Within ωB97M-V//ωB97X-D3(BJ), gaseous Mo(CO)(NO) (name: carbonyl(nitrosyl)molybdenum) (remark: not checked against measurements; the double hybrid and the other functionals disagree; a ground state's spin is unsure; spin-contaminated) is found to have a vertical electron affinity of 1.12 eV and an adiabatic electron affinity of 1.17 eV.
gaseous NiCl2(py) (name: dichloro(pyridine)nickel) was studied in B2GP-PLYP-D3(BJ)//ωB97X-D3(BJ) (remark: not checked against measurements), where its vertical electron affinity equals 2.32 eV, its adiabatic electron affinity equals 2.39 eV and its anion vertical detachment energy equals 2.51 eV.
Within ωB97M-V//ωB97X-D3(BJ), gaseous GeMeI (name: iodo(methyl)germanium) (remark: not checked against measurements; probably a little low, as the bonds to iodine come out too short) is found to have a vertical electron affinity of 1.05 eV and an anion vertical detachment energy of 1.35 eV.
gaseous Ni(CO)2(py) (name: dicarbonyl(pyridine)nickel) was studied in PBE0-D3(BJ)//ωB97X-D3(BJ) (remark: not checked against measurements), where its vertical electron affinity equals 0.48 eV, its adiabatic electron affinity equals 0.75 eV and its anion vertical detachment energy equals 0.85 eV.
gaseous SiHF (name: fluorosilylene) was studied in B2GP-PLYP-D3(BJ)//ωB97X-D3(BJ) (remark: not checked against measurements), where its vertical electron affinity equals 0.59 eV and its anion vertical detachment energy equals 0.76 eV.
gaseous NiF(acac) (name: (acetylacetonato)fluoronickel) was studied in ωB97M-V//ωB97X-D3(BJ) (remark: not checked against measurements; the double hybrid and the other functionals disagree), where its vertical electron affinity equals 1.00 eV.
Within ωB97M-V//ωB97X-D3(BJ), gaseous GeH2I2 (name: diiodogermane) (remark: not checked against measurements; probably a little low, as the bonds to iodine come out too short) is found to have a vertical electron affinity of 0.32 eV and an anion vertical detachment energy of 2.84 eV.
Within ωB97M-V//ωB97X-D3(BJ), gaseous CuBr2 (name: copper dibromide) (remark: not checked against measurements; the double hybrid and the other functionals disagree) is found to have a vertical electron affinity of 4.16 eV, an adiabatic electron affinity of 4.20 eV and an anion vertical detachment energy of 4.34 eV.
Within r2SCAN-D4//ωB97X-D3(BJ), gaseous AlFCl2 (name: dichlorofluoroaluminium) (remark: not checked against measurements) is found to have a vertical electron affinity of 0.18 eV, an adiabatic electron affinity of 1.35 eV and an anion vertical detachment energy of 2.57 eV.
gaseous SiFI (name: fluoroiodosilylene) was studied in CCSD(T)//ωB97X-D3(BJ) (remark: not checked against measurements), where its vertical electron affinity equals 0.89 eV, its adiabatic electron affinity equals 1.15 eV and its anion vertical detachment energy equals 1.31 eV.
gaseous TiOI2 (name: diiodooxotitanium) was studied in PBE0-D3(BJ)//ωB97X-D3(BJ) (remark: not checked against measurements; probably a little low, as the bonds to iodine come out too short), where its vertical electron affinity equals 2.54 eV and its anion vertical detachment energy equals 3.01 eV.
gaseous CoI (name: cobalt monoiodide) was studied in CCSD(T)//ωB97X-D3(BJ) (remark: not checked against measurements; probably a little low, as the bonds to iodine come out too short), where its vertical electron affinity equals 1.45 eV.